With PBE+D3(BJ), we obtain for Au₄N₃Br₂Cl in C2, no. 5 (remark: doubtful: it includes the strain energy of another functional's geometry) a mixing enthalpy with respect to C2 Au₄N₃Cl₃ and C2 Au₄N₃Br₃ of 6.862 meV/atom.